Simulation summary

When a neutral S vacancy (5-fold site) in Sc6ZrS8 in Fm-3m (30-atom cell, from the pure elements) is calculated with LDA (remark: doubtful: it includes the strain energy of another functional's geometry), the formation energy is 4.6 eV.
When a substitutional Ge impurity at the Cr site in NiCr2Te4 (nickel chromium telluride) in I4_1/amd (1 of 8 replaced) is calculated with PBEsol+DMFT, the maximum dynamically screened moment of a d shell in the paramagnetic state is 3.169 μ_B and the max. d-shell μ_inst is 3.420 μ_B.
When the (010) surface of SrS2 in C2/c (9.0 Å film) is calculated with optB88-vdW, the E_vac − E_VBM is 4.4 eV.
We ran r2SCAN on a substitutional Si impurity at the Ru site in L12 NbRu3 in Pm-3m (1 of 24 replaced) and found that its electronic DOS in a window of about ±0.4 eV centered on the Fermi energy is 0.982 states/eV per atom.
We ran PBEsol on a film, in (001) orientation, of Sr2SbBr (roughly 10 Å in thickness, corresponding to a {100} face of the cubic parent) and found that its electron affinity (EA) is 2.8 eV.
We ran PBEsol on the (001) surface of InSnSe3 in P-1 (14.4 Å film) and found that its electronic DOS in a window of about ±0.2 eV centered on the Fermi energy is 0.287 states/eV per atom.
When a neutral Ga-on-Rh antisite in Ta-Rh-Cu-Ga compound TaRhCuGa in F-43m (32-atom supercell, referenced to the pure elements) is calculated with PBEsol (remark: doubtful), the formation energy is 2.7 eV.
When the Ti-Ni-Ag-Al compound Ti3NiAgAl in I4/mmm is calculated with optB86b-vdW, the calculated E_gap is 0.0 eV.
When a neutral In interstitial in In3GaAl4N8 (indium gallium aluminum nitride) in Pm (32-atom supercell, referenced to the pure elements) is calculated with r2SCAN, the formation energy is 8.0 eV.
We ran r2SCAN+rVV10 on a substitutional Ti impurity at the Sc site (site 1 of 2) in Sc2Se3 (scandium selenide) in C2/c (1 of 12 replaced) and found that its net spin magnetic moment per cell is 1 μ_B and its largest single-site spin moment (m_max) is 0.827 μ_B.
We ran vdW-DF-cx on neutral interstitial F in In3Al2N3As2 in Cm (30-atom supercell, referenced to the pure elements) (remark: doubtful: it includes the strain energy of another functional's geometry) and found that its formation energy is -2.9 eV.
When Gd2Ge2O7 in C2/m is calculated with PBEsol, the bulk elastic modulus is 121 GPa.
When a (0001) slab of MgCoO3 (magnesium cobalt oxide) in R-3 (thickness t = 9.0 Å) is calculated with PBEsol, the largest single-site spin moment (m_max) is 0.675 μ_B.
We ran r2SCAN on PdGaF6 in P-1 and found that its electronic DOS in a window of about ±0.2 eV centered on the Fermi energy is 0.603 states/eV per atom.
We ran LDA on the neutral Pt vacancy in Pt-Cu-Ga compound Pt2CuGa in I4/mmm (32-atom host supercell) and found that its electronic DOS in a window of about ±0.4 eV centered on the Fermi energy is 0.276 states/eV per atom.
We ran mBEEF on LaVN2 (lanthanum vanadium nitride) in P3_1 and found that its electronic DOS in a window of about ±0.4 eV centered on the Fermi energy is 0.606 states/eV per atom.